MnS<sub>2</sub> (manganese disulphide) (Pa-3) was studied in DFT-PBE, where its magnetization M equals 0.34 μ_B/atom. Within DFT-PBE, the MoPt<sub>2</sub> (001) surface (Immm) (film 8.4 angstroms in thickness) is found to have a surface energy σ of 2.22 J m-2. Within DFT (LDA), the 2H-aluminum monophosphide (11-20) surface (film 7.7 angstroms in thickness) is found to have an electron affinity χ of 4.00 eV. Within DFT-PBEsol, NiAl3 (C2/m) is found to have an atomic volume of 13.9 Å³ per atom. Tin replacing indium in a sheet of BiInS<sub>3</sub> (substituted fraction x = 1/7) was studied in HSE06@PBE, where its theoretical largest energy gap near the Fermi level equals 1.122 eV, its theoretical occupied-unoccupied gap equals 0.600 eV, its net spin magnetization integrated over the cell equals 1 μB and its highest spin moment of any atom equals 0.158 μB. The (0001) surface of Pt2Ni (P-3m1) (19.4 Å film) was studied in DFT-PBEsol, where its ⟨d<sub>NN</sub>⟩ equals 2.576 Å, its distance between the top and bottom atomic planes of the slab equals 17.03 Å and its minimum interatomic distance equals 2.572 Å. Within DFT-PBEsol, hafnium replacing zirconium (next to 3 N) in Zr<sub>4</sub>Al<sub>2</sub>CN (P-3m1) (substituted fraction x = 1/16) is found to have a near-Fermi-level density of states (DOS, window half-width ≈ 0.4 eV) of 0.377 states/eV per atom. A two-dimensional structure of WSeS (tungsten sulfide selenide) was studied in HSE06@PBE, where its theoretical energy band gap equals 2.34 eV. A two-dimensional structure of ordered CuSe<sub>0.5</sub>Te<sub>0.5</sub> (Pmm2) (thickness 1 layer) was studied in DFT (LDA) (remark: doubtful), where its workfunction equals 5.37 eV. Within DFT-PBEsol, the Zr<sub>3</sub>Si (110) surface (P4<sub>2</sub>/n) (film 7.7 angstroms in thickness) is found to have a workfunction of 3.45 eV. the ordered Ba<sub>0.5</sub>Ca<sub>0.5</sub>F<sub>2</sub> (11-20) surface (R-3m) (film 4.1 angstroms in thickness) was studied in PW91, where its theoretical energy band gap equals 5.72 eV. Silicon replacing nitrogen (next to 6 Sc) in ordered Ga<sub>0.25</sub>Sc<sub>0.75</sub>N (P4/mmm) (with 25% silicon) was studied in DFT-PBEsol, where its theoretical occupied-unoccupied gap equals 0.000 eV.